α-NbO2, interstitial B atom / HSE06 hybrid DFT (remark: this charge state isn't settled) / B–O nearest-neighbour bond length for charge +7 1.50 angstrom / B–O nearest-neighbour bond length for charge +5 1.47 angstrom / B–O nearest-neighbour bond length for charge +3 1.47 angstrom / B–O nearest-neighbour bond length for charge +2 1.47 angstrom
zeta-Nb2O5, B at the O position, Wyckoff position 8f, coordinated by 2 Nb at 1.94 Å on average / HSE06 hybrid DFT (remark: this charge state isn't settled) / B–O nearest-neighbour bond length for charge +5 1.37 angstrom / Δr(B) from the lattice site, q = +5 1.90 angstrom / B–O nearest-neighbour bond length for charge +4 1.36 angstrom / Δr(B) from the lattice site, q = +4 1.93 angstrom